Calculated properties

DFT (LDA) gives the 8-formula-unit perovskite SrTiO₃ cell containing 1 Y in place of Ti and 1 H on interstitial sites (lowest arrangement found, stress-free, space group P1) (remark: not checked against measurements) a theoretical energy band gap of 2.11 eV. HSE06 on r²SCAN+rVV10 geometries predicts that wurtzite AlN with In on 8.33% of the cation sites ((0001) film at -1% biaxial strain, one quasi-random Al44In4N48 cell, lowest unconstrained path found for polarization reversal in 48 formula units) has a theoretical energy band gap (at the transition state) of 4.33 eV. DD-PBE0 on r²SCAN+rVV10 geometries predicts that perovskite CaTiO₃ with 5 Ti replaced by Sn in a supercell of 8 formula units (one quasi-random cell, stress-free, space group P1) (remark: not checked against measurements) has a theoretical energy band gap of 5.14 eV. DD-PBE0 on r²SCAN+rVV10 geometries gives the perovskite modification of SrZrO₃ ((001) film at +2% biaxial strain, space group Pnma) (remark: not checked against measurements) a theoretical energy band gap of 5.66 eV. HSE06 on r²SCAN+rVV10 geometries gives the 180° domain wall on (010) in polar orthorhombic (Pca21) HfO2 (with the tetragonal pattern kept and the polar layers in register, strained across the polar axis by +3% along a and 0% along b) (remark: not checked against measurements) a theoretical energy band gap (of a single domain, on the supercell's k-mesh) of 6.13 eV, a theoretical energy band gap (with the walls, on the supercell's k-mesh) of 5.86 eV, a valence band maximum referenced to the monodomain VBM of 0.30 eV and a ΔEc relative to a single domain of 0.04 eV. DD-PBE0 on r²SCAN+rVV10 geometries predicts that the perovskite modification of BaZrO₃ ((110) film at +2% biaxial strain, space group Ibam) (remark: not checked against measurements) has a theoretical energy band gap of 4.83 eV. HSE06 on r²SCAN+rVV10 geometries gives P21/c-phase ZrO₂ with 12.5% of the cation sites taken by La and 6.25% of the anion sites taken by F (stress-free, one quasi-random Zr28La4O60F4 cell) (remark: not checked against measurements) a theoretical energy band gap (counting any defect levels) of 5.47 eV. r²SCAN+rVV10 predicts that the (101̄0) 180° domain wall in wurtzite MgTe (the zigzag inversion boundary IDB*) (remark: not checked against measurements; small changes of the gap are unreliable) has a theoretical energy band gap (of a single domain, on the supercell's k-mesh) of 3.16 eV, a theoretical energy band gap (with the walls, on the supercell's k-mesh) of 3.12 eV, a valence band maximum referenced to the monodomain VBM of 0.06 eV and a ΔEc relative to a single domain of 0.01 eV. HSE06 on r²SCAN+rVV10 geometries gives Pca2₁ ZrO₂ with 6.25% Si on the cation sites ((111) film at +1% biaxial strain, one quasi-random Zr30Si2O64 cell, uniform polarization reversal with oxygen crossing the cation planes, through Pbcm) (remark: the polar phase is strongly distorted) a theoretical energy band gap (at the transition state) of 5.40 eV. DFT-PBEsol predicts that layered hexagonal phase of GaN with a scandium cation fraction of 20.8%, constrained to stay flat (stress-free, one quasi-random Ga38Sc10N48 cell) (remark: the same calculation in HSE06 missed its lab check) has a theoretical energy band gap (counting any defect levels) of 1.52 eV. HSE06 on r²SCAN+rVV10 geometries predicts that α-PbO₂-type TiO₂ co-doped with 1 Lu on Ti sites and 1 F on O sites in 8 formula units (lowest arrangement found, stress-free, space group P1) (remark: not checked against measurements; the α-PbO2-type cell's phonons weren't tested; 4f levels left out) has a theoretical energy band gap of 4.35 eV. DFT (LDA) predicts that tetragonal (P42/nmc) Hf0.5Zr0.5O2 with Si on 6.25% of the cation sites (clamped to the polar phase's (111) plane at -3% biaxial strain, in its own lowest orientation, one quasi-random Hf15Zr15Si2O64 cell) (remark: not checked against measurements; the tetragonal cell is distorted, and is tetragonal only on average) has a theoretical energy band gap (counting any defect levels) of 4.13 eV. HSE06 on r²SCAN+rVV10 geometries predicts that a stack of MoSe2, MoSe2 and WSe2 (bottom to top) in AbA CaC BcB stacking (sites lettered from the bottom, anions in capitals, strained to a common lattice) (remark: not checked against measurements) has a theoretical energy band gap of 1.63 eV. DFT-HSE06 predicts that wurtzite GaN alloyed with Be at 8.33% of the metal sites and O at 8.33% of the non-metal sites (stress-free, one quasi-random Ga44Be4N44O4 cell) (remark: this method missed its lab check) has a theoretical energy band gap (counting any defect levels) of 3.39 eV. HSE06 on r²SCAN+rVV10 geometries gives rock salt Al0.75Sc0.25N with Lu on 4.17% of the cation sites (stress-free, one quasi-random Al34Sc12Lu2N48 cell) (remark: this method missed its lab check) a theoretical energy band gap (counting any defect levels) of 2.61 eV. DFT (LDA) predicts that layered hexagonal phase of Ga₀.₇₅Sc₀.₂₅N with an indium cation fraction of 16.7%, constrained to stay flat (stress-free, one quasi-random Ga28Sc12In8N48 cell) (remark: the same calculation in HSE06 missed its lab check) has a theoretical energy band gap (counting any defect levels) of 1.44 eV. DFT-HSE06 predicts that monoclinic (P21/c) HfO2 with Al on 6.25% of the cation sites, Si on 3.12% of the cation sites and compensating vacancies on 1.56% of the O sites (stress-free, one quasi-random Hf29Al2SiO63 cell) (remark: not checked against measurements) has a theoretical energy band gap (counting any defect levels) of 5.77 eV. DFT-HSE06 predicts that Li/Ti co-substituted wurtzite AlN with cation-site fractions of 2.08% Li and 4.17% Ti (stress-free, one quasi-random Al45Ti2LiN48 cell) (remark: this method missed its lab check) has a theoretical energy band gap (counting any defect levels) of 3.79 eV. r²SCAN+rVV10 predicts that sphalerite-type Zn₀.₆₇Mg₀.₃₃O with Y occupying 8.33% of the cation sublattice and compensating vacancies occupying 4.17% of it (stress-free, one quasi-random Zn26Mg16Y4O48 cell) (remark: the same calculation in HSE06 missed its lab check) has a theoretical energy band gap (counting any defect levels) of 1.92 eV. DFT-r2SCAN predicts that monoclinic (P21/c) HfO2 with N on 1.56% of the anion sites and F on 1.56% of the anion sites (stress-free, Hf32O62NF cell) (remark: not checked against measurements) has a theoretical energy band gap (counting any defect levels) of 4.37 eV. DD-PBE0 on r²SCAN+rVV10 geometries predicts that anatase-phase TiO₂ with 1 Zn substituted for Ti and 1 O atom removed in a cell of 8 formula units (lowest arrangement found, stress-free, space group Cm) (remark: not checked against measurements) has a theoretical energy band gap of 3.96 eV. HSE06 on r²SCAN+rVV10 geometries gives brookite TiO2 with 1 Al for Ti and 1 F for O in 16 formula units (lowest arrangement found, stress-free, space group P1) (remark: not checked against measurements; the brookite cell's phonons weren't tested) a theoretical energy band gap of 3.98 eV. HSE06 on r²SCAN+rVV10 geometries gives HfO₂:Si (polar orthorhombic, Pca2_1) with Si on 3.12% of cation sites and 1.56% of O sites vacant, the vacancies uncompensated (stress-free, one quasi-random Hf31SiO63 cell) (remark: not checked against measurements) a theoretical energy band gap (counting any defect levels) of 2.41 eV. DFT-PBEsol predicts that Hf₀.₅Zr₀.₅O₂ + 12.5 at.% Ga (cation basis), orthorhombic Pbca, antipolar, with 3.12% of O sites empty to balance the dopant charge (stress-free, one quasi-random Hf14Zr14Ga4O62 cell) (remark: not checked against measurements) has a theoretical energy band gap (counting any defect levels) of 3.81 eV. HSE06 on r²SCAN+rVV10 geometries gives B1-phase AlN with Mg occupying 25% and Zr occupying 25% of cation sites (stress-free, one quasi-random Al24Mg12Zr12N48 cell) (remark: this method missed its lab check) a theoretical energy band gap (counting any defect levels) of 2.38 eV. DFT (LDA) predicts that a parallel bilayer of MoS2 in AbA BcB stacking (under a vertical pressure of 2 GPa, sites lettered from the bottom, anions in capitals) (remark: not checked against measurements) has a theoretical energy band gap of 0.97 eV. HSE06 on r²SCAN+rVV10 geometries predicts that Ga₀.₇₅Sc₀.₂₅N (wurtzite), In content 8.33% of cation sites (stress-free, one quasi-random Ga32Sc12In4N48 cell, lowest unconstrained path found for polarization reversal in 48 formula units) has a theoretical energy band gap (at the transition state) of 3.11 eV. HSE06 on r²SCAN+rVV10 geometries predicts that vacancy-compensated Ba-doped HfO₂ (monoclinic, P21/c) with 3.12% Ba on cation sites and 1.56% vacancies on O sites (clamped to the polar phase's (111) plane at +3% biaxial strain, in its own lowest orientation, one quasi-random Hf31BaO63 cell) (remark: not checked against measurements) has a theoretical energy band gap (counting any defect levels) of 5.60 eV. DFT-PBEsol gives hexagonal GaN (layered, basal planes fixed flat) with site occupancies of 2.08% Be (cation) and 2.08% O (anion) (stress-free, one quasi-random Ga47BeN47O cell) (remark: the same calculation in HSE06 missed its lab check) a theoretical energy band gap (counting any defect levels) of 1.41 eV. r²SCAN+rVV10//rev-vdW-DF2 predicts that CoO (space group R3m) (remark: has imaginary modes; open d shells are described poorly without a U; on a k-mesh that can miss the band edges) has a theoretical energy band gap of 0.62 eV. HSE06 on r²SCAN+rVV10 geometries predicts that tin-doped HfO₂, monoclinic P21/c polymorph, 6.25% cation-site doping (clamped to the polar phase's (111) plane at 0% biaxial strain, in its own lowest orientation, one quasi-random Hf30Sn2O64 cell) (remark: not checked against measurements; the monoclinic phase is strongly distorted) has a theoretical energy band gap (counting any defect levels) of 5.79 eV. DFT-HSE06 gives lanthanum and silicon co-doped monoclinic Hf₀.₅Zr₀.₅O₂ (P21/c) on 6.25% and 3.12% of cation sites respectively, with 1.56% of O sites vacant for charge compensation (stress-free, one quasi-random Zr15Hf14La2SiO63 cell) (remark: not checked against measurements) a theoretical energy band gap (counting any defect levels) of 5.61 eV.